Computed values

Compound, Case, Functional, Remark, Result
bare Mo(110) slab, "reaction MoOCl4 → MoOCl3* + Cl* at a full inhibitor layer of butanal (bound by butanal → C4H7O* + ½ H2; 5.9 per nm²), less one molecule per cell,, 1.54 nm² cell", r²SCAN+rVV10, "not checked against measurements; a product has no bond to the surface, and might desorb", energy change of reaction from isolated reactants to adsorbed products -2.05 eV
breakdown of HCOOH* into HCO* and OH* on an Rh(111) surface carrying a preadsorbed Cl layer of 6.0 atoms per nm², 1.01 nm² cell, optB88-vdW//rev-vdW-DF2, not checked against measurements, reaction energy at infinite separation of the adsorbed species 0.55 eV
otherwise H-covered 4H-SiC(000-1) with bilayer steps, "reaction H(g) + F* → HF(g) (abstraction by a radical) at a surface Si atom at a step's edge, a neighbouring Si bears H, 2.62 nm² cell", rev-vdW-DF2//r²SCAN+rVV10, not checked against measurements, ΔE_rxn from the separated reactants to the separated products 0.50 eV
"hydroxylated α-Al2O3(0001), with 15.3 bridging OH per nm²", "reaction O-H* + O-Si(OEt)3* → (O)2Si(OEt)2* + EtOH (later ligand exchange; following O-H* + Si(OEt)4 → O-Si(OEt)3* + EtOH; the grafted Si is bonded to one O of the surface), 1.37 nm² cell", ωB97M-V//r²SCAN+rVV10, not checked against measurements, "reaction energy including product desorption 1.11 eV; ΔEr at the best site identified, products at infinite separation 1.04 eV; ΔE_rxn (adsorbed products, before desorption) 0.38 eV; desorption energy of the gaseous product 0.73 eV"
non-crystalline SiO₂ with 4.1 surface OH per nm², "reaction O-H* + O-BCl2* → (O)2BCl* + HCl (later ligand exchange; following O-H* + BCl3 → O-BCl2* + HCl; the grafted B is bonded to one O and one OH of the surface), 1.45 nm² cell", ωB97M-V//r²SCAN+rVV10 with a CCSD(T) cluster correction, not checked against measurements; one patch of a glass that a learned potential made, "reaction energy including product desorption -0.13 eV; ΔE_rxn (adsorbed products, before desorption) -0.36 eV; desorption energy of the gaseous product 0.23 eV"
"H-containing amorphous SiBCN (8 at.% H, simulated as Si₂₈B₂₄N₅₄C₈H₁₀)", "reaction Si-N + H2O → Si-OH + H-N of one molecule with one Si-N bond, at one 1.81 Å bond picked for a low product, with the attacked Si bonded to 4 N, and the leaving N to 2 B and 1 Si at angles of 98° and 110° to the bond", r²SCAN on r²SCAN+rVV10 geometries, the same calculation in r2SCAN+rVV10 missed its lab check on reaction energies; the glass is a bond-switching model; this glass's gap and easiest reactions may be those of defects; the molecule splits at another bond first, E(product) − E(empty glass) − E(free molecule) -3.02 eV
amorphous Si3N4 with 4.3 NH2 and 4.3 NH per nm², "reaction N-H* + SnCl4 → N-SnCl3* + HCl, 1.16 nm² cell", ωB97M-V//r²SCAN+rVV10, not checked against measurements; its edge-sharing tetrahedra may be unusually reactive; one patch of a glass that a learned potential made; the slab has a lower form, energy change of reaction from isolated reactants to adsorbed products -0.81 eV; ΔE_rxn (separated reactants → separated products) -0.45 eV; desorption energy of the gaseous by-product 0.36 eV
the reaction Ru(PhEt)(chd)* + O* → Ru(cyclo[C(CHCH3)CHCHCHCHCH])(chd)* + OH* on Ru(0001), "PhEt: ethylbenzene, chd: 1,3-cyclohexadiene", r²SCAN+rVV10//rev-vdW-DF2, this method puts whole depositions too far uphill, reaction energy at infinite separation of the adsorbed species -2.13 eV
Si(111) surface with each topmost Si atom bonded to one H atom, "etch step (*Si)GeH2(OH) → *Si(OH) + GeH2(g) (GeH2 leaving), 1.15 nm² cell", HSE06-D3(BJ)//r²SCAN+rVV10 with a CCSD(T) cluster correction, r2SCAN+rVV10 missed its lab check on desorption, energy change on reaction to the separated products 1.59 eV
CH₄* → CH₃* + H* on W(110), -, optB88-vdW//rev-vdW-DF2, not checked against measurements, reaction energy at infinite separation of the adsorbed species -0.69 eV
"TiN (100), bare", "reaction Ru(tmm)(CO)3 → Ru(tmm)(CO)2* + CO* (Ru(tmm)(CO)3 = tricarbonyl(trimethylenemethane)ruthenium) at a full inhibitor layer of methanethiol (bound by MeSH → CH3S* + ½ H2; 6.2 per nm²), 1.78 nm² cell", rev-vdW-DF2//r²SCAN+rVV10, not checked against measurements, energy change of reaction from isolated reactants to adsorbed products 1.14 eV
the reaction CH3N(C)CH2CN(CH3)CH3* + O* → CH3N(C)CH2CN(CH2)CH3* + OH* on Ni(111), -, rev-vdW-DF2, not checked against measurements, reaction energy at infinite separation of the adsorbed species 0.14 eV
"migration of the cyclo[C(CHCH₃)CHCHCHCH] ligand from Ir(cyclo[C(CHCH₃)CHCHCHCH])(cod)* onto the Ir(111) surface, leaving Ir(cod)*", "cod: 1,5-cyclooctadiene", optB88-vdW//rev-vdW-DF2, this method puts whole depositions too far uphill, reaction energy at infinite separation of the adsorbed species -0.50 eV
reaction Ni(dmap)* → Ni* + dmap* on Al/Ni-terminated NiAl(110), dmap: 1-dimethylamino-2-propoxide, optB88-vdW//rev-vdW-DF2, this method puts whole depositions too far uphill, reaction energy at infinite separation of the adsorbed species 0.46 eV
the reaction Al(CH3O)Cl* → Al(CH3O)* + Cl* on Al-terminated Al3Ta(110), -, optB88-vdW//rev-vdW-DF2, this method puts whole depositions too far uphill, reaction energy at infinite separation of the adsorbed species 0.77 eV
Re(0001) at a terrace loading of 3.8 F/nm², "etch step *ReF2 + *F → ReF3(g) (the Re is an adatom, and takes F from the terrace), 1.05 nm² cell", rev-vdW-DF2//r²SCAN+rVV10, not checked against measurements; a structure isn't fully relaxed, surface reaction energy before product desorption 0.05 eV
amorphous TiO2 with 4.1 OH per nm², "reaction [C4H9S]* + MoCl5 → Cl* + [C4H9S]MoCl4 at a full inhibitor layer of butanethiol (bound by BuSH + OH* → C4H9S* + H2O; 2.7 per nm²), less one molecule per cell,, 1.46 nm² cell", rev-vdW-DF2//r²SCAN+rVV10, not checked against measurements; one patch of a glass that a learned potential made; the separated products may be too high, ΔE_rxn (separated reactants → separated products) -0.63 eV
cyclo[CH(SiCl₂)CHCHCHCH]* dissociation to (Cp)* and SiCl₂* over Si-terminated C49 TiSi₂(021) (indexed with a < c < b), -, optB88-vdW//rev-vdW-DF2, not checked against measurements, reaction energy at infinite separation of the adsorbed species 0.02 eV
surface step NH₃* + F* → NH₂* + HF* on the Al/Rh-terminated (110) face of RhAl, -, optB88-vdW//rev-vdW-DF2, not checked against measurements, reaction energy at infinite separation of the adsorbed species 1.01 eV
loss of one H from SiH₃OC(CH₃)(CHC(CH₃)(O))* to form SiH₂OC(CH₃)(CHC(CH₃)(O))* and H* on copper (111), -, optB88-vdW//rev-vdW-DF2, "not checked against measurements; a lower, chelated state may have been missed", reaction energy at infinite separation of the adsorbed species -0.58 eV
"hydrogenated amorphous silicon carbonitride (a-SiCN:H, 39 at.% H, Si₃₆N₂₂C₂₈H₅₄ cell)", "reaction Si-C + HBr → Si-Br + H-C of one molecule with one Si-C bond, at one 1.87 Å bond picked as typical, with the attacked Si bonded to 1 N and 3 C, and the leaving C to 2 H and 2 Si at angles of 105°, 113° and 117° to the bond", rev-vdW-DF2 on r²SCAN+rVV10 geometries, the same calculation in r2SCAN+rVV10 missed its lab check on reaction energies; the glass is a bond-switching model, E(product) − E(empty glass) − E(free molecule) 0.33 eV
amorphous HfO2 with 6.7 OH per nm², "reaction SnCl4 → SnCl3* + Cl*, 1.19 nm² cell", ωB97M-V//r²SCAN+rVV10, not checked against measurements; one patch of a glass that a learned potential made, energy change of reaction from isolated reactants to adsorbed products -1.78 eV
reaction cyclo[CH2CH2CH2CHCHCH]* → chd* + H* on Si-terminated tetragonal WSi2(112), "chd: 1,3-cyclohexadiene", RPBE//rev-vdW-DF2, not checked against measurements, reaction energy at infinite separation of the adsorbed species -0.29 eV